Simulation summary

| compound | space group | case | theory | remark | surface energy [J/m²] |
|---|---|---|---|---|---|
| TiNbO₄ | #119 | (100) face, 7.8 Å thick | LDA | doubtful: it includes the strain energy of another functional's geometry | 0.84 |